Simulation summary

Crystal	Space group	Case	Functional	Remark	Result
monoclinic ZrO2	P21/c	Ga on Zr's site next to Ge on Zr's site, charge -3, atom: Ga with 6 O at 1.93 to 2.31 Å, part of the defect	PBEsol ΔSCF on r²SCAN geometries	such values missed their lab check, which had only other elements	core-level Ga 2p binding-energy shift (relative to Ga on Zr's site at charge -1) -0.43 eV
the reaction N2O* → NO* + N* on Ir(111) precovered with 7.8 Cl per nm²	-	1.03 nm² cell	harmonic transition-state theory on RPBE//rev-vdW-DF2	the layer rearranges into a higher form than its reference, and a lower one may exist; the search may have missed a lower arrangement of the layer; an earlier saddle may be higher	log10 of the backward rate constant in s⁻¹ (300 °C, per site at unit coverages) 3.3
cubic Ta	Im-3m, cubic	germanium atoms randomly occupying tantalum lattice sites, mean over directions with stationary atoms, 12.0 defects for every 100 sites of the host lattice	LDA + Kubo-Greenwood on PBEsol geometries	-	residual resistivity 66.6 μΩ cm; residual resistivity per defect concentration 5.5 μΩ cm per % of sites
non-crystalline In–Ga–Zn oxide with [In]:[Ga]:[Zn] = 2:3:1	-	O atom (bonded to 1 In and 2 Ga; 3.99 Å from the defect) at an O vacancy holding two H (charge +2; as one H on metal and a hydroxyl; the missing O was bonded to 1 In and 2 Ga; nearest metals Ga at 1.9 Å, In at 1.9 Å, Ga at 3.1 Å, Ga at 3.2 Å and Ga at 3.6 Å)	r²SCAN	such values missed their lab check; a learned potential made the glass; includes a lasting rearrangement of the glass	quadrupole coupling C_Q of ¹⁷O 5.01 MHz; field-gradient asymmetry η 0.48
β-Ga2O3	C2/m	Ti on Ga's site, charge 0, spin 1/2, on the Ga site with 6 O at a mean 2.00 Å, about Cs symmetry, nucleus: Ga with 4 O at 1.83 to 1.86 Å, 3.45 Å from the atom with the most spin, mean of 2 alike	r²SCAN on HSE06 geometries	rough, as it's sensitive to the k-mesh; the isotropic part lacks core polarization; in a test radical the isotropic part was over 25% off the all-electron value	isotropic ⁶⁹Ga hyperfine coupling a 4.71 MHz; axial ⁶⁹Ga hyperfine coupling b (A∥ = a + 2b) 0.50 MHz
Al on Si's site near the interface of nitrided SiO2 on 4H-SiC(11-20)	-	2.1 Å into the 4H-SiC from interface 1	HSE	one site in one model; shallow levels aren't counted	stable charge with the Fermi level at the VBM of 4H-SiC 0.00 e; stable charge with the Fermi level at the CBM of 4H-SiC -1 e
gallium zinc oxide (amorphous, 5 Ga per 1 Zn)	-	Ga atom (neighbours O at 1.87, 1.88, 1.98, 1.98 and 1.99 Å; nearest metal Ga at 2.73 Å), defect-free, melt-quenched sample 5	LAK ΔSCF on r²SCAN geometries	not checked against measurements; a learned potential made the glass	core-level Ga 2p binding-energy shift (relative to its element's mean in the defect-free film) -0.05 eV
amorphous In2O3	-	O atom (bonded to 4 In at 2.11 to 2.16 Å), defect-free, quenched sample 6	r²SCAN	such values missed their lab check; a learned potential made the glass	quadrupole coupling C_Q of ¹⁷O 3.42 MHz; field-gradient asymmetry η 0.31
Cd-doped AlSb (F-43m, 2.7×10²⁰ cm⁻³, 1.56% of Al sites substituted)	-	ordered neutral dopants, r2SCAN+rVV10 lattice parameters of the pristine host, spin-orbit coupling neglected	LAK on r²SCAN geometries	not checked against measurements	Fermi level below the valence band edge 0.107 eV; Fermi level below the conduction band edge 1.687 eV
non-crystalline In–Ga–Zn oxide with [In]:[Ga]:[Zn] = 5:1:6	-	O atom (bonded to 2 In and 2 Zn; 3.04 Å from the defect) at an O vacancy (charge 0; the missing O was bonded to 3 In; nearest metals In at 1.5 Å, In at 2.2 Å, In at 2.6 Å, In at 3.5 Å and Zn at 3.5 Å)	LAK on r²SCAN geometries	such values missed their lab check; a learned potential made the glass; includes a lasting rearrangement of the glass; the sign means little, as η is near 1	quadrupole coupling C_Q of ¹⁷O 2.35 MHz
MFM capacitor at V = 0 (film: Pca21 Hf0.5Zr0.5O2 (001), both electrodes: TiN (111) with Ti termination)	-	8 cation planes thick, ordered alloy, rock-salt TiN strained to fit the film, single domain, polarization counted from cubic fluorite, with Sn in place of all the outermost cations at its top interface, at the bottom electrode	spin-polarized r²SCAN+rVV10 on geometries relaxed without spin	the same calculation in r2SCAN+rVV10 missed its lab check; an interface reacted; includes any change in the interface's bonding	change in the electron barrier on polarization switching (pointing away from the electrode minus toward it) 0.37 eV
free-standing (100)-cut slab of CaF₂-type CeO2 (Fm-3m) containing 6 cation planes	-	O → 2 F substitution, 1 per 29 Å² on each side	r²SCAN+rVV10	not checked against measurements; the k-mesh can miss a band edge	ionisation energy (mean of both faces) 7.99 eV; electron affinity (mean of both faces) 5.79 eV; calculated band gap (counting any surface states) 2.20 eV
LaCl3(10-10) surface	-	reaction La* + 3 Cl* + 2 HNMe2(g) → La vacancy + LaCl(NMe2)2(g) + 2 HCl(g) at a top La atom (originally bonded to 8 Cl), in-plane supercell area: 1.96 nm2	ωB97M-V//r²SCAN+rVV10	r2SCAN+rVV10 missed its lab check on which materials etch	overall reaction energy per atom removed 8.24 eV
non-crystalline In–Ga–Zn oxide with [In]:[Ga]:[Zn] = 10:1:1	-	O atom (bonded to 2 In and 1 Ga; 3.41 Å from the defect) at an O vacancy holding one H (charge +1; as H on metal; the missing O was bonded to 4 In; nearest metals In at 2.0 Å, In at 2.5 Å, In at 2.6 Å, In at 3.4 Å and In at 4.2 Å)	r²SCAN	such values missed their lab check; a learned potential made the glass	quadrupole coupling C_Q of ¹⁷O 5.07 MHz; field-gradient asymmetry η 0.62
gaseous TeOCl2	-	name: dichlorooxotellurium	G0W0@ωB97X-D3(BJ)//ωB97X-D3(BJ)	not checked against measurements	binding energy of occupied level 8 (counted from the highest, with levels of like energy grouped) 15.0 eV; binding energy of occupied level 9 (counted from the highest, with levels of like energy grouped) 20.1 eV; binding energy of occupied level 10 (counted from the highest, with levels of like energy grouped) 25.6 eV; binding energy of occupied level 11 (counted from the highest, with levels of like energy grouped) 26.3 eV; binding energy of occupied level 12 (counted from the highest, with levels of like energy grouped) 29.5 eV
GaN	-	v_Ga-Sn_Ga complex, most stable configuration of each charge state	DD-r²SCAN	not checked against measurements	relaxation volume (charge -1, Fermi level at the valence band top) 8.0 Å³; relaxation volume (charge -1, Fermi level at the conduction band bottom) 2.0 Å³; slope of the formation energy with tensile biaxial strain in the (001) plane (charge -1, Fermi level at the valence band top) -168 meV/%; slope of the formation energy with tensile strain under uniaxial stress along [100] (charge -1, Fermi level at the valence band top, minimum over orientations) -75 meV/%; slope of the formation energy with tensile strain under uniaxial stress along [100] (charge -1, Fermi level at the valence band top, maximum over orientations) -44 meV/%